Simulation summary

compound	symmetry	case	method	d$_{NN}$(Cr) at the dislocation core, q = -1 [Å]	Loewdin partial charge of the chromium atom at the dislocation core, for overall defect charge -1 [e]	local magnetic moment of Cr at the dislocation core, charge state -1 (Hirshfeld partitioning) [μ_B]	distance from the dislocation core center to the most stable site, q = -1 [Å]	ΔV/V (Voronoi) of its most favorable site in the clean core (q = -1) [%]
Ge	Fd-3m	substitutional Cr on the Ge site at the 30° Shockley partial dislocation, Burgers vector 1/6⟨112⟩, line along ⟨110⟩, glide plane (111), core structure: glide set, with its core atoms paired along the line, one defect per 16.1 Å of line	r²SCAN	2.47	0.79	3.41	3.0	5.8